According to PBEsol, a doped AlGa₃As₂P₂ layer (d = 1.6 µm, N = 1·10¹⁵ cm⁻³) has a formation energy relative to the binaries of 17.3 meV atom⁻¹.

At the PBEsol level, 3C-AlGaN₂ (thickness 10 µm, doping 1e16 cm⁻³) shows a formation energy relative to the binaries of 16.0 meV atom⁻¹.

At the PBEsol level, a 4 µm thick 3C-SiC layer doped at 7 × 10¹⁵ cm⁻³ shows a formation energy relative to the binaries of 0.0 meV atom⁻¹.

At the PBEsol level, 1.06 µm of InP, doped to 1.5e16 cm⁻³ shows a formation energy relative to the binaries of 0.0 meV atom⁻¹.

According to PBEsol, 0.95 µm of In4AsP3, doped to 1e15 cm⁻³ has a formation energy relative to the binaries of 4.5 meV atom⁻¹.

At the PBEsol level, InSb at a strain of −1% shows a formation energy relative to the binaries of 0.0 meV atom⁻¹.

According to PBEsol, 20 µm of 3C-GaInN2, doped to 2e15 cm⁻³ has a formation energy relative to the binaries of 55.7 meV atom⁻¹.

At the PBEsol level, a 14 µm thick 3C-BP layer doped at 2 × 10¹⁵ cm⁻³ shows a formation energy relative to the binaries of 0.0 meV atom⁻¹.

According to PBEsol, Ga₂In₂As₃P at a strain of +1.6% has a formation energy relative to the binaries of 36.4 meV atom⁻¹.

According to PBEsol, a 10 µm thick 4H-GeSi₃C₄ layer with a doping concentration of 1 × 10¹⁶ cm⁻³ has a formation energy relative to the binaries of 97.3 meV atom⁻¹.

According to PBEsol, 3C-BP (thickness 10 µm, doping 4e16 cm⁻³) has a formation energy relative to the binaries of 0.0 meV atom⁻¹.

At the PBEsol level, a 20 µm thick 3C-GaN layer doped at 2 × 10¹⁵ cm⁻³ shows a formation energy relative to the binaries of 6.5 meV atom⁻¹.

According to PBEsol, Ga3InAs2Sb2 at +2% strain has a formation energy relative to the binaries of 53.0 meV atom⁻¹.

At the PBEsol level, AlGa₂InSb₄ at a strain of +1.4% shows a formation energy relative to the binaries of 12.7 meV atom⁻¹.

According to PBEsol, Ga4AsSb3 at +1.8% strain has a formation energy relative to the binaries of 22.1 meV atom⁻¹.

According to PBEsol, 20 µm thick 2H-C with a doping concentration of 4×10¹⁵ cm⁻³ has a formation energy relative to the binaries of 22.8 meV atom⁻¹.

According to PBEsol, 0.95 µm of GaAs, doped to 1e15 cm⁻³ has a formation energy relative to the binaries of 0.0 meV atom⁻¹.

At the PBEsol level, a 10 µm thick 4H-BN layer with a doping concentration of 5 × 10¹⁶ cm⁻³ shows a formation energy relative to the binaries of 6.9 meV atom⁻¹.

According to PBEsol, 20 µm of 3C-AlN, doped to 5e15 cm⁻³ has a formation energy relative to the binaries of 22.7 meV atom⁻¹.

According to PBEsol, a doped Ga₂AsP layer (d = 0.92 µm, N = 1·10¹⁵ cm⁻³) has a formation energy relative to the binaries of 8.4 meV atom⁻¹.

At the PBEsol level, a doped GaIn₃As₂P₂ layer (d = 0.8 µm, N = 1·10¹⁵ cm⁻³) shows a formation energy relative to the binaries of 31.2 meV atom⁻¹.

At the PBEsol level, a 2H-Al₃InN₄ drift region with a thickness of 20 µm and a doping level of 4 × 10¹⁵ cm⁻³ shows a formation energy relative to the binaries of 61.5 meV atom⁻¹.

According to PBEsol, a doped AlInP₂ layer (d = 0.7 µm, N = 1·10¹⁵ cm⁻³) has a formation energy relative to the binaries of 10.8 meV atom⁻¹.

At the PBEsol level, 1.2 µm of AlAs, doped to 2e15 cm⁻³ shows a formation energy relative to the binaries of 0.0 meV atom⁻¹.

At the PBEsol level, a 10 µm thick 3C-GaN layer doped at 8 × 10¹⁵ cm⁻³ shows a formation energy relative to the binaries of 6.5 meV atom⁻¹.

According to PBEsol, a doped Ga₃InP₄ layer (d = 1.5 µm, N = 1·10¹⁵ cm⁻³) has a formation energy relative to the binaries of 21.0 meV atom⁻¹.

According to PBEsol, a doped Al₂AsSb layer (d = 0.8 µm, N = 1·10¹⁵ cm⁻³) has a formation energy relative to the binaries of 33.3 meV atom⁻¹.

According to PBEsol, a doped Al₃GaSb₄ layer (d = 0.65 µm, N = 1·10¹⁵ cm⁻³) has a formation energy relative to the binaries of 3.1 meV atom⁻¹.

At the PBEsol level, a doped Ga₄As₃P layer (d = 1.5 µm, N = 1·10¹⁵ cm⁻³) shows a formation energy relative to the binaries of 6.2 meV atom⁻¹.

At the PBEsol level, a doped AlGaSb₂ layer (d = 0.95 µm, N = 1·10¹⁵ cm⁻³) shows a formation energy relative to the binaries of 4.2 meV atom⁻¹.

At the PBEsol level, AlIn₃Sb₄ as modeled shows a formation energy relative to the binaries of 4.7 meV atom⁻¹.

At the PBEsol level, a 2H-Al₃GaN₄ drift region with a thickness of 10 µm and a doping level of 2 × 10¹⁵ cm⁻³ shows a formation energy relative to the binaries of 4.5 meV atom⁻¹.